TaSb (I4<sub>1</sub>md, No. 109), no spin
functional: r2SCAN meta-GGA
ΔH<sub>f</sub>: 0.02 eV per atom

LiMgI<sub>3</sub> (R3, No. 146)
functional: r2SCAN+rVV10
calculated minimum vertical gap between the valence and conduction bands: 4.40 eV

Th3Cd2C (P4132)
functional: DFT (PBEsol)
net transport spin polarization along the majority-spin direction: 0.0 %

tetragonal CsZn2As2 (I4/mmm)
functional: DFT (PBEsol)
crystal density: 5.58 g/cm^3
DOS at E<sub>F</sub>: 0.27 per eV per atom